Simulation summary

[r2SCAN+D3(BJ)-ATM+SOC] K3BAs2(110) surface in No. 15, 6.3 Å film: ionisation energy = 3.02 eV
[r2SCAN meta-GGA] MgPb3S4(11-20) surface in No. 166, 4.0 Å film: ionisation energy = 5.31 eV
[r2SCAN meta-GGA] LiAgSO4(100) surface in No. 82, 12.7 Å film: ionisation energy = 6.95 eV
[HSE12s] CuGeAsS(11-20) surface in No. 160, 3.8 Å film: ionisation energy = 5.84 eV
[mBEEF] CuSn2GaO4 in C2/m, (100) surface, 16.9 Å film: ionisation energy = 4.78 eV
[HISS] BaVSn2F8(010) surface in No. 2, 16.5 Å film: ionisation energy = 5.09 eV
[DFT-LDA] CrAlF6(11-20) surface in No. 148, 12.4 Å film: ionisation energy = 7.80 eV
[optB86b-vdW] Ga3PAs2, thin (010)-oriented layer, about 10 Å thick ({10-10} on the underlying hexagonal axes), with Sb for the outermost As: ionisation energy = 4.07 eV
[HSE06+D3] Mo2S2SeTe in C2/m, sheet, 2 layers: ionisation energy = 5.99 eV
[DFT-LDA] Li2BrI(010) surface in No. 8, 4.3 Å film: ionisation energy = 6.97 eV
[r2SCAN meta-GGA] Na2TiTeO6 in R-3, (11-20) surface, 8.1 Å film: ionisation energy = 7.03 eV
[r2SCAN meta-GGA] TlInF3(010) surface in No. 12, 6.5 Å film: ionisation energy = 5.43 eV
[HSE06 hybrid DFT] CsReCl6(11-20) surface in No. 148, 9.3 Å film: ionisation energy = 7.28 eV
[HSE06 hybrid DFT] K4AgCl5 in I4, (100) surface, 19.1 Å film: ionisation energy = 6.19 eV
[HSEsol] In4S3Se3(100) surface in No. 5, 4.9 Å film: ionisation energy = 6.58 eV
[DFT-LDA] BaMgBiF(100) surface in No. 129, 13.9 Å film: ionisation energy = 3.48 eV
[HISS] Cd3Zn2Te5 in I-4m2, (100) surface, 4.5 Å film: ionisation energy = 6.07 eV
[MS1] Sn2Se3(001) surface in No. 62, 14.3 Å film: ionisation energy = 5.21 eV
[r2SCAN+SOC] LuO2(010) surface in No. 12, 3.6 Å film: ionisation energy = 5.13 eV
[r2SCAN meta-GGA] Rb2SiH5F in I4mm, (100) surface, 5.7 Å film: ionisation energy = 4.46 eV
[r2SCAN+SOC] FrLuS2(11-20) surface in No. 166, 6.0 Å film: ionisation energy = 3.94 eV
[r2SCAN meta-GGA] RbCrVCl6(11-20) surface in No. 149, 12.4 Å film: ionisation energy = 5.36 eV
[r2SCAN meta-GGA] Sn2Ge3C(100) surface in No. 44, 3.9 Å film: ionisation energy = 4.84 eV
[r2SCAN meta-GGA] Mo2SSeTe2 in No. 8, nanosheet, 2 layers (remark: doubtful): ionisation energy = 5.28 eV